DFT results

We ran DFT-r2SCAN on Na₂GeO₃ [Cmc2₁] and found that its maximum first-shell Ge–neighbour separation r_max is 1.826 Å.

When NiPtGe₂ [Pmn2₁] (+1% uniaxial deformation along [001]) is calculated with DFT-PBE, the maximum first-shell Ge–neighbour separation r_max is 2.658 Å and the average transverse strain is -0.317 %.

When Pt₂GeSi [Pmc2₁] is calculated with DFT-PBE, the maximum first-shell Ge–neighbour separation r_max is 2.994 Å.

When Pd₂GeSi [Pmn2₁] (+0.75% biaxial strain parallel to (001)) is calculated with DFT-r2SCAN, the maximum first-shell Ge–neighbour separation r_max is 2.896 Å and the strain component in the direction normal to (001) is -0.739 %.

We ran DFT-PBEsol on SnGe₉ [Imm2] (+1.5% uniaxial deformation along [100]) and found that its maximum first-shell Ge–neighbour separation r_max is 2.631 Å and its average transverse strain is -0.341 %.

When Pt₅PdGe₃ [Amm2] (under 12 GPa) is calculated with DFT-PBEsol, the maximum first-shell Ge–neighbour separation r_max is 2.679 Å and the change in cell volume is -4.964 %.

When GeSi₃ [Pmc2₁] is calculated with DFT-r2SCAN, the maximum first-shell Ge–neighbour separation r_max is 2.412 Å.

We ran DFT-PBEsol on GeSi₂ [Cm] (-1% uniaxial deformation along [010]) and found that its maximum first-shell Ge–neighbour separation r_max is 2.424 Å and its average transverse strain is 0.209 %.

When Ge₄SSe₃ [Pm] (-0.75% uniaxial deformation along [010]) is calculated with rev-vdW-DF2, the maximum first-shell Ge–neighbour separation r_max is 2.607 Å and the average transverse strain is 0.320 %.

When SnGeSiSe6 [P2] (+0.8% biaxial strain in the (100) plane) is calculated with DFT-PBEsol, the maximum first-shell Ge–neighbour separation r_max is 2.420 Å and the strain component in the direction normal to (100) is -1.060 %.

When GeSiO₄ [Cmmm] (+1.6% biaxial strain parallel to (001)) is calculated with DFT-PBE, the maximum first-shell Ge–neighbour separation r_max is 1.998 Å and the strain component in the direction normal to (001) is -0.852 %.

When SnSi₃Ge₄ [Amm2] (-3% biaxial strain parallel to (001)) is calculated with DFT-PBE, the maximum first-shell Ge–neighbour separation r_max is 2.581 Å and the strain component in the direction normal to (001) is 2.156 %.